Calculated properties

Q: What does r²SCAN+rVV10 give for a surface Ru atom (bonded to O and 9 Ru, and to Cl of the adsorbate; 1.1 Å below the adsorbate-free surface's top heavy atom; one of 2 alike) beside intact adsorbed WOCl4 on (0001) face of ruthenium with 25% of its hcp hollows filled by oxygen in a 2×2 superstructure (coverage 0.99 per nm²) (remark: at best metastable, as a reacted form is lower)?
A: The ruthenium–oxygen bond length is 2.02 Å, the shortest Ru-Ru bond distance is 2.58 Å, the Ru-Ru bond length (max) is 2.85 Å and the surface–adsorbate Ru–Cl bond length is 2.47 Å.